Computed values

formula, space group, functional, remark, net magnetization [μB per atom]
trigonal lithium iridium selenide (LiIrSe2), No. 164, DFT (r2SCAN), -, 0.00
hexagonal lithium calcium silicide (Li2CaSi3), No. 191, DFT-PBEsol, -, 0.00
monoclinic lanthanum ruthenium silicide (LaRuSi2), No. 11, DFT (r2SCAN), -, 0.00
Hf2Nb3H3, P4/nmm, DFT (r2SCAN), -, 0.00
tetragonal intermetallic YCdPb, No. 139, DFT-PBEsol, -, 0.00
hexagonal calcium tantalum nitride (CaTaN2), No. 194, r²SCAN+rVV10, the magnetic order is undecided, 0.15
tetragonal PtSO4, No. 84, DFT (r2SCAN), -, 0.00
CeCl2F6, I-42m, r²SCAN+rVV10, -, 0.00
tetragonal calcium actinium thorium arsenide (CaAc2ThAs4), No. 123, DFT (r2SCAN), -, 0.00
rhombohedral rubidium lithium gallium fluoride (Rb2LiGaF6), No. 166, DFT (r2SCAN), -, 0.00
rhombohedral MgHBr, No. 166, DFT (r2SCAN), -, 0.00
tetragonal rubidium iridium phosphide (RbIr4P3), No. 123, DFT (r2SCAN), -, 0.00
h-WO3, No. 191, r²SCAN+U, -, 0.00
tetragonal intermetallic ScZrCuZn, No. 99, DFT (r2SCAN), -, 0.28
monoclinic strontium lead tungsten oxide (Sr2PbWO6), No. 14, DFT (r2SCAN), -, 0.00
monoclinic Ag2GaSe2I, No. 9, r²SCAN+rVV10, -, 0.00